{"compound": "amorphous InGaZnO4 (cooled at 270 K/ps)", "system": "Zn atom (bonded to 4 O at 1.93 to 2.12 Å), defect-free, quenched sample 1", "method": "r2SCAN meta-GGA", "remark": "such values missed their lab check; a learned potential made the glass", "C_Q(⁶⁷Zn) [MHz]": 21.2, "electric field gradient asymmetry parameter": 0.50}